DFT results

Calculations on In3GaPSb2As (#25) with PBE0 (remark: doubtful: it includes the strain energy of another functional's geometry) yield an alloy formation enthalpy from the Pmm2 parent compounds In3GaPAs3 and In3GaPSb3 of 26.29 meV per atom.